Calculated properties

* CsKSn2P2 (P6_3/mmc): rev-vdW-DF2 magnetic moment 0.0 μB per atom
* ThO2 (Fm-3m): DD-r2SCANH with spin-orbit coupling excess of the least direct gap over the band gap by DD-r2SCANH 0.09 eV